When NiPdZnAl (P4mm, #99) is calculated with r²SCAN, the ω_p is 6.55 eV, the r.m.s. Fermi speed is 7.22 ×10⁵ m/s, the electrical resistivity times electron MFP is 8.54 ×10⁻¹⁶ Ω m², the plasma frequency along the direction where it is lowest is 6.36 eV, the ω_p,max is 6.90 eV and the ρ_0λ along the best axis is 8.52 ×10⁻¹⁶ Ω m².
When LaRh2GaP (P4/nmm, #129) is calculated with r²SCAN, the ω_p is 4.08 eV, the r.m.s. Fermi speed is 4.18 ×10⁵ m/s, the electrical resistivity times electron MFP is 13.3 ×10⁻¹⁶ Ω m², the plasma frequency along the direction where it is lowest is 3.73 eV, the ω_p,max is 4.24 eV and the ρ_0λ along the best axis is 12.0 ×10⁻¹⁶ Ω m².
We ran r²SCAN on gersdorffite (NiAsS) (P2_13, #198) and found that its ω_p is 2.96 eV, its r.m.s. Fermi speed is 3.19 ×10⁵ m/s, its electrical resistivity times electron MFP is 19.7 ×10⁻¹⁶ Ω m² and its current spin polarization is -12 %.
We ran r²SCAN on Ba2Mg3GaSn4 (P-4m2, #115) and found that its ω_p is 3.83 eV, its r.m.s. Fermi speed is 8.13 ×10⁵ m/s, its electrical resistivity times electron MFP is 33.1 ×10⁻¹⁶ Ω m², its plasma frequency along the direction where it is lowest is 0.50 eV, its ω_p,max is 4.68 eV and its ρ_0λ along the best axis is 22.4 ×10⁻¹⁶ Ω m².
When LaRhAl5 (P4/mmm) is calculated with r²SCAN, the ω_p is 4.86 eV, the r.m.s. Fermi speed is 8.42 ×10⁵ m/s, the electrical resistivity times electron MFP is 17.9 ×10⁻¹⁶ Ω m², the plasma frequency along the direction where it is lowest is 3.41 eV, the ω_p,max is 5.44 eV and the ρ_0λ along the best axis is 14.4 ×10⁻¹⁶ Ω m².
We ran r²SCAN on Ni2PtGe (I4/mcm) and found that its ω_p is 1.90 eV, its r.m.s. Fermi speed is 2.25 ×10⁵ m/s, its electrical resistivity times electron MFP is 32.2 ×10⁻¹⁶ Ω m², its plasma frequency along the direction where it is lowest is 1.82 eV, its ω_p,max is 1.94 eV and its ρ_0λ along the best axis is 32.0 ×10⁻¹⁶ Ω m².
We ran r²SCAN+rVV10 on Ba2RhCu (R3m, #160) and found that its ω_p is 2.06 eV, its r.m.s. Fermi speed is 4.30 ×10⁵ m/s, its electrical resistivity times electron MFP is 52.0 ×10⁻¹⁶ Ω m², its plasma frequency along the direction where it is lowest is 1.81 eV, its ω_p,max is 2.50 eV and its ρ_0λ along the best axis is 36.6 ×10⁻¹⁶ Ω m².
When SrAu3Sn3 (Pmmn) is calculated with r²SCAN, the ω_p is 3.77 eV, the r.m.s. Fermi speed is 6.39 ×10⁵ m/s, the electrical resistivity times electron MFP is 24.1 ×10⁻¹⁶ Ω m², the plasma frequency along the direction where it is lowest is 3.32 eV, the ω_p,max is 4.26 eV and the ρ_0λ along the best axis is 19.9 ×10⁻¹⁶ Ω m².
When ScTi4N5 (Immm, #71) is calculated with r²SCAN, the ω_p is 5.92 eV, the r.m.s. Fermi speed is 5.96 ×10⁵ m/s, the electrical resistivity times electron MFP is 8.79 ×10⁻¹⁶ Ω m², the plasma frequency along the direction where it is lowest is 4.96 eV, the ω_p,max is 6.95 eV and the ρ_0λ along the best axis is 6.61 ×10⁻¹⁶ Ω m².
We ran r²SCAN on BaMoFeP2 (I-4m2, #119) and found that its ω_p is 2.47 eV, its r.m.s. Fermi speed is 3.56 ×10⁵ m/s, its electrical resistivity times electron MFP is 30.6 ×10⁻¹⁶ Ω m², its plasma frequency along the direction where it is lowest is 1.23 eV, its ω_p,max is 2.90 eV and its ρ_0λ along the best axis is 22.4 ×10⁻¹⁶ Ω m².
We ran r²SCAN on Au8In3Ga2 (C2/m, #12) and found that its ω_p is 5.61 eV, its r.m.s. Fermi speed is 8.88 ×10⁵ m/s, its electrical resistivity times electron MFP is 15.1 ×10⁻¹⁶ Ω m², its plasma frequency along the direction where it is lowest is 4.91 eV, its ω_p,max is 6.13 eV and its ρ_0λ along the best axis is 12.8 ×10⁻¹⁶ Ω m².
When Sr3PtCu (P2_1/m, #11) is calculated with r²SCAN, the ω_p is 3.00 eV, the r.m.s. Fermi speed is 4.48 ×10⁵ m/s, the electrical resistivity times electron MFP is 26.0 ×10⁻¹⁶ Ω m², the plasma frequency along the direction where it is lowest is 2.67 eV, the ω_p,max is 3.22 eV and the ρ_0λ along the best axis is 23.1 ×10⁻¹⁶ Ω m².
When Ca2Cu3ZnGa4 (P-4m2, #115) is calculated with r²SCAN, the ω_p is 6.22 eV, the r.m.s. Fermi speed is 8.03 ×10⁵ m/s, the electrical resistivity times electron MFP is 10.6 ×10⁻¹⁶ Ω m², the plasma frequency along the direction where it is lowest is 5.64 eV, the ω_p,max is 6.49 eV and the ρ_0λ along the best axis is 9.34 ×10⁻¹⁶ Ω m².
We ran r²SCAN on SrPd2SnAs (P4/nmm) and found that its ω_p is 4.80 eV, its r.m.s. Fermi speed is 6.57 ×10⁵ m/s, its electrical resistivity times electron MFP is 14.8 ×10⁻¹⁶ Ω m², its plasma frequency along the direction where it is lowest is 2.87 eV, its ω_p,max is 5.52 eV and its ρ_0λ along the best axis is 11.2 ×10⁻¹⁶ Ω m².
When Li(O2)4 (P2/m, #10) is calculated with r²SCAN+rVV10, the ω_p is 0.76 eV, the r.m.s. Fermi speed is 1.36 ×10⁵ m/s, the electrical resistivity times electron MFP is 138 ×10⁻¹⁶ Ω m², the plasma frequency along the direction where it is lowest is 0.12 eV, the ω_p,max is 1.10 eV and the ρ_0λ along the best axis is 78.5 ×10⁻¹⁶ Ω m².
We ran r²SCAN on Sc3Pt2Si4 (C2/m) and found that its ω_p is 3.05 eV, its r.m.s. Fermi speed is 3.95 ×10⁵ m/s, its electrical resistivity times electron MFP is 22.6 ×10⁻¹⁶ Ω m², its plasma frequency along the direction where it is lowest is 2.38 eV, its ω_p,max is 3.55 eV and its ρ_0λ along the best axis is 17.7 ×10⁻¹⁶ Ω m².